Crystal & Symmetry & Case & Functional & Remark & Work function [eV] & observed \\
\hline
Al4 Cu1 Ir2(10-11) slab & R-3m & 10.8 Å thick & r²SCAN+D3(BJ)+SOC & - & 4.2 & - \\
Ba2CaFeO6 & Fm-3m & (110) surface, 11.5 Å film & DFT (r2SCAN) & - & 4.9 & - \\
Cu1 Mg1 Pd2 & - & (110)-oriented slab, around 11 angstroms thick, outermost copper swapped out for aluminum & DFT (r2SCAN) & - & 4.3 & - \\
Co5 W1(10-10) slab & P-62m & 15.1 Å thick & DFT (r2SCAN) & doubtful & 4.5 & - \\
ordered Hf$_{0.5}$Zr$_{0.5}$Ag(110) slab & P4mm & 7.3 Å thick & v2-sregTM & - & 4.2 & - \\
Cu7Al & R-3m & (11-20) surface, 3.9 Å film & DFT (PBEsol) & - & 4.6 & - \\
Ga2 Y3 Zn1(110) slab & P4/mmm & 9.9 Å thick & HSE12s & - & 3.6 & - \\
Ag1 Sc4 Zr1(101) slab & P4/mmm & 9.3 Å thick & DFT (r2SCAN) & - & 3.2 & - \\
Mo1 W5(100) slab & C2/m & 18.9 Å thick & DFT (PBEsol) & doubtful: this method may have relaxed the cell to another structure than the given one & 4.2 & - \\
Al5 Ga1(10-10) slab & P-3m1 & 7.4 Å thick & DFT (PBEsol) & - & 4.2 & - \\
N1 Ta1 V2(001) slab & C2/m & 8.4 Å thick & DFT (r2SCAN) & doubtful & 3.7 & - \\
Mg1 Mo1 Zr2(110) slab & P4/mmm & 4.8 Å thick & DFT (r2SCAN) & - & 3.8 & - \\
In1 Ru1 Sc1 & - & (10-10)-oriented slab, ca. 11 Å thick, in the ordered crystal's own setting, outermost In sites occupied by Si & DFT (PBEsol) & - & 4.2 & - \\
neptunium monosulfide(001) slab & Fm-3m & 10.8 Å thick & PBEsol+SOC & - & 2.9 & - \\
Cu1 Nb2 & - & (001)-oriented slab, around 9 angstroms thick, outermost niobium swapped out for chromium & PBEsol+SOC & - & 3.9 & - \\
Cr1 Nb5(010) slab & Cmmm & 20.0 Å thick & hybrid DFT (HSE06) & doubtful: the k-mesh, or the interpolation on it, may be too coarse & 4.7 & - \\
ThCr2Si2-type BaRh$_2$As$_2$(101) slab & I4/mmm & 7.7 Å thick & DFT (PBEsol) & - & 3.8 & - \\
face-centered cubic gold(10-11) slab & - & 12.1 Å thick & DFT (r2SCAN) & - & 5.1 & Au (Fm-3m): work function = 5.1 eV (photoelectric) \\
Zr4FeAg & - & (110) film, about 9 Å thick & hybrid DFT (HSE06) & doubtful: this k-mesh is coarse for a metal & 3.2 & - \\
Au4 Nb1(101) slab & I4/mmm & 5.7 Å thick & SOGGA & - & 4.8 & - \\
Mo4 Ta1 Ti2 W2(001) slab & C2/m & 6.7 Å thick & DFT (PBEsol) & - & 4.7 & - \\
Hf3RuPd2 & - & (110) film, about 9 Å thick, with Cu for the outermost Pd & DFT (r2SCAN) & - & 4.0 & - \\
Au1 Ca1 Cu1 Ge2(100) slab & I-4m2 & 10.6 Å thick & HSE03 & - & 4.1 & - \\
Mo1 Nb3 Ru2 & - & (010)-oriented slab, t$_{film}$ ≈ 13 Å, surface ∥ parent {110}_cubic, outermost Ru → Rh & BLYP & - & 3.7 & - \\